DFT results

compound	space group	system	method	result
Sc3NiCuSi	P21/m	no spin	r2SCAN	density 4.49 g/cm³; cohesive energy 4.76 eV/atom; states at Fermi level 0.57 per eV per atom
Na2CuF4	P21/c	-	r2SCAN	density 3.66 g/cm³; energy above competing phases -17 meV/atom; cohesive energy 3.88 eV/atom
Si4H9Cl5	P1	-	r2SCAN+D4	density 1.50 g/cm³; energy above competing phases 123 meV/atom
BaThCl6	P42/m	-	r2SCAN+rVV10	density 3.41 g/cm³; energy above competing phases 83 meV/atom; cohesive energy 4.73 eV/atom